Simulation summary

r²SCAN run on Ti5TaAl4 (space group P4/mmm) finished: cell volume per atom = 16.5 Å³ per atom
r²SCAN run on MnPtZn2 (space group Fm-3m) finished: cell volume per atom = 14.1 Å³ per atom
r²SCAN run on CsCmO3 (space group Pm-3m) finished: cell volume per atom = 16.9 Å³ per atom
r²SCAN run on In3IrSr2 (space group P6_3/mmc) finished: cell volume per atom = 25.1 Å³ per atom
r²SCAN run on In6Sn2Bi (space group C2/c) finished: cell volume per atom = 28.1 Å³ per atom
r²SCAN run on BiK3O9Os2 (space group P-3m1) finished: cell volume per atom = 13.6 Å³ per atom
r²SCAN run on CuS5SbSr2 (space group Cmc2_1) finished: cell volume per atom = 23.1 Å³ per atom
r²SCAN run on In3Pd2Ti3 (space group Immm) finished: cell volume per atom = 17.9 Å³ per atom
r²SCAN run on CuNiSe4 (space group P21/c) finished: cell volume per atom = 18.6 Å³ per atom
r²SCAN run on Co4Sc3Ta (space group P4/mmm) finished: cell volume per atom = 15.3 Å³ per atom
r²SCAN run on Ta4Nb2Ga3C3 (space group C2/c) finished: cell volume per atom = 14.3 Å³ per atom
r²SCAN run on Al2GeLa5 (space group I4/mcm) finished: cell volume per atom = 30.0 Å³ per atom